Calculated properties

Crystal & Case & Functional & Remark & Decadic logarithm of the rate of uptake on H-terminated Si normalised to that on SiO$_{2}$ (150 °C) \\
\hline
Si(100)-(2×1), with one H on each dimer atom versus amorphous SiO2 with 4.1 OH per nm² & initial uptake of tricarbonyl(trimethylenemethane)ruthenium after the inhibitor trimethoxy(propyl)silane (100 Pa; a layer with a one-molecule gap in each cell wherever it stays), precursor at 10 Pa & transition-state theory on optB88-vdW//r2SCAN+rVV10 (no better than guessing on published processes) & r2SCAN+rVV10 missed its lab check on sticking probabilities; first steps on ideal surfaces, not a film's selectivity; one patch of a glass that a learned potential made; the reference surface relaxed to a lower form; the slab has a lower form; this approach missed its lab check on selectivity; uptake on H-terminated Si is rough & -11.8 \\